Computed values

MS2 predicts that Ge3Si5C4 (space group Pm) has a theoretical VBM–CBM gap of 0.00 eV.
AM05 gives MoTiCaO₆ (space group P312) (remark: doubtful) a mh* (harmonic average over directions) of 1.882 m₀.
PBEsol predicts that Pd₂TiZrSi₄ (space group Pm) (shear strain of +3% between the [010] and [001] directions) has a theoretical VBM–CBM gap of 0.00 eV.
HSE06@PBE predicts that In₃Ru (space group P4₂/mnm) (biaxial ε∥ = +2.4%, (001) plane) (remark: doubtful: the step to a band edge, which was taken from another method's bands, may not hold here) has a theoretical Eg (direct) of 0.889 eV.
PBE predicts that LuLa₃O₆ (space group P3m1) has a cell parameter a of 3.856 angstrom, a unit-cell parameter c of 12.15 angstrom, a crystal density of 7.300 g/cm^3 and a ⟨dNN⟩ of 2.354 angstrom.
PBEsol predicts that TaAlCa₂O₆ (space group P4/mmm) has a CBM effective mass of 0.40 m₀.
r2SCAN gives Ni₃PtSi₄ (space group Pm) (biaxial ε∥ = +1.5%, (001) plane) a distance from Pt to its farthest first-shell neighbor of 2.770 angstrom and an out-of-plane strain ε⊥ for the (001) orientation of -1.372 %.
MACE-MPA-0 (machine-learned potential) predicts that TiHfPb₂O₆ (space group Pmm2) (-0.75% [010] uniaxial strain) has an atomic volume of 14.0 Å³/atom.